## BaCu (R-3m, No. 166), Ba-site Y (Y_Ba), site fraction 1/14
BEEF-vdW results
average DOS within approximately ±0.4 eV of the Fermi level: 0.815 states/eV per atom

## ordered Cd0.2Zn0.8Se0.4Te0.6(010) surface (Cm, No. 8), slab thickness = 4.2 Å
DFT (r2SCAN) results
CBM depth below vacuum: 3.08 eV

## La4Bi2AsN2(010) surface (C2/m, No. 12), slab thickness = 4.2 Å
r2SCAN+SOC results
remark: doubtful: it includes the strain energy of another functional's geometry
surface energy γ: 0.69 J/m²

## RuAgF6 (P-31c, No. 163)
SevenNet-0 (machine-learned potential) results
shear modulus (VRH average): 6.34 GPa
VRH-averaged elastic modulus E: 15.75 GPa
stiffness matrix element C11: 16.39 GPa
stiffness matrix element C12: 5.10 GPa
stiffness matrix element C13: 7.35 GPa
stiffness matrix element C33: 20.38 GPa